Computed values

Q: What does r2SCAN meta-GGA give for tetragonal Sr$_5$Mg$_4$In$_4$ (#87)?
A: The worst-axis resistivity scaling figure of merit ρ$_0$ × λ is 41.1 ×10⁻¹⁶ Ω m² and the current spin polarisation P is 22 %.

Q: What does r2SCAN+rVV10 give for tetragonal SrPdBi$_2$ (#129)?
A: The worst-axis resistivity scaling figure of merit ρ$_0$ × λ is 66.0 ×10⁻¹⁶ Ω m².

Q: What does r2SCAN meta-GGA give for Mg14InAl (P4/mmm)?
A: The worst-axis resistivity scaling figure of merit ρ$_0$ × λ is 10.6 ×10⁻¹⁶ Ω m².

Task: estimate the r2SCAN meta-GGA result for Ag2Au2Zn3 (C2/m).
Answer: worst-axis resistivity scaling figure of merit ρ$_0$ × λ 11.4 ×10⁻¹⁶ Ω m²

Q: What does r2SCAN meta-GGA give for tetragonal MgMnPt$_6$ (#123)?
A: The worst-axis resistivity scaling figure of merit ρ$_0$ × λ is 8.20 ×10⁻¹⁶ Ω m² and the current spin polarisation P is 3 %.

Task: estimate the r2SCAN meta-GGA result for trigonal La$_2$MgZn$_3$ (#164).
Answer: worst-axis resistivity scaling figure of merit ρ$_0$ × λ 27.5 ×10⁻¹⁶ Ω m²

Q: What does r2SCAN meta-GGA give for tetragonal Ca$_2$IrPt$_3$Ga$_4$ (#115)?
A: The worst-axis resistivity scaling figure of merit ρ$_0$ × λ is 24.9 ×10⁻¹⁶ Ω m².

Task: estimate the r2SCAN meta-GGA result for ErPdGa2 (Cmcm).
Answer: worst-axis resistivity scaling figure of merit ρ$_0$ × λ 17.0 ×10⁻¹⁶ Ω m²

Task: estimate the r2SCAN meta-GGA result for tetragonal CaCo$_2$GeP (#107).
Answer: worst-axis resistivity scaling figure of merit ρ$_0$ × λ 17.4 ×10⁻¹⁶ Ω m²

Q: What does r2SCAN meta-GGA give for monoclinic Sr$_3$In$_4$Al$_2$ (#8)?
A: The worst-axis resistivity scaling figure of merit ρ$_0$ × λ is 65.0 ×10⁻¹⁶ Ω m².

Task: estimate the r2SCAN meta-GGA result for tetragonal Sr$_2$Pd$_3$InGa$_4$ (#115).
Answer: worst-axis resistivity scaling figure of merit ρ$_0$ × λ 30.4 ×10⁻¹⁶ Ω m²

Q: What does r2SCAN meta-GGA give for InGa3Sn2 (Cmmm)?
A: The worst-axis resistivity scaling figure of merit ρ$_0$ × λ is 7.46 ×10⁻¹⁶ Ω m².

Q: What does r2SCAN+rVV10 give for tetragonal Ca$_7$Bi$_3$N$_2$ (#139)?
A: The worst-axis resistivity scaling figure of merit ρ$_0$ × λ is 97.5 ×10⁻¹⁶ Ω m².

Q: What does r2SCAN meta-GGA give for tetragonal Cm$_4$SiS$_3$ (#139)?
A: The worst-axis resistivity scaling figure of merit ρ$_0$ × λ is 27.4 ×10⁻¹⁶ Ω m².

Q: What does r2SCAN meta-GGA give for rhombohedral Nb$_3$Mo$_3$Al$_2$ (#155)?
A: The worst-axis resistivity scaling figure of merit ρ$_0$ × λ is 14.5 ×10⁻¹⁶ Ω m².

Task: estimate the r2SCAN meta-GGA result for orthorhombic HfSi$_2$ (#70).
Answer: worst-axis resistivity scaling figure of merit ρ$_0$ × λ 14.5 ×10⁻¹⁶ Ω m²